ZrPd2Ga in P63/mmc by PET-MAD-S 1.6 (machine-learned potential) (remark: without LO-TO splitting) -> highest-frequency Γ mode without LO–TO splitting 212 cm-1
Ni1 Ru5 W2 in Amm2, no. 38 by MACE-MPA-0 (machine-learned potential) (remark: without LO-TO splitting) -> highest-frequency Γ mode without LO–TO splitting 207 cm-1
Al1 As3 B1 Ga1 in Cm, no. 8 by PBEsol (remark: without LO-TO splitting) -> highest-frequency Γ mode without LO–TO splitting 603 cm-1
Mn4Co3Pt in P4/mmm by PBEsol (remark: without LO-TO splitting) -> highest-frequency Γ mode without LO–TO splitting 317 cm-1
Mn1 Nb6 Tl1 in Pm-3, no. 200 by PET-OMat-S (machine-learned potential) (remark: without LO-TO splitting) -> highest-frequency Γ mode without LO–TO splitting 272 cm-1
Ge3 Mo1 W4 in I4/mcm, no. 140 by PET-MAD-S 1.6 (machine-learned potential) (remark: without LO-TO splitting) -> highest-frequency Γ mode without LO–TO splitting 336 cm-1
Pt2RhCo4Ni in P4/mmm by r²SCAN (remark: without LO-TO splitting) -> highest-frequency Γ mode without LO–TO splitting 254 cm-1
Co3 In3 Ni2 Pd4 in P3m1, no. 156 by PET-OMat-S (machine-learned potential) (remark: without LO-TO splitting) -> highest-frequency Γ mode without LO–TO splitting 212 cm-1
WCrMn in Imma by PET-OMat-S (machine-learned potential) (remark: without LO-TO splitting) -> highest-frequency Γ mode without LO–TO splitting 370 cm-1
Ag1 Zn2 Zr1 in Fm-3m, no. 225 by N12 (remark: without LO-TO splitting) -> highest-frequency Γ mode without LO–TO splitting 211 cm-1
Se1 Te4 Zn5 in I-4, no. 82 by PBEsol (remark: without LO-TO splitting) -> highest-frequency Γ mode without LO–TO splitting 206 cm-1
Ag1 Nb1 Pd1 in I4mm, no. 107 by PBEsol (remark: without LO-TO splitting) -> highest-frequency Γ mode without LO–TO splitting 214 cm-1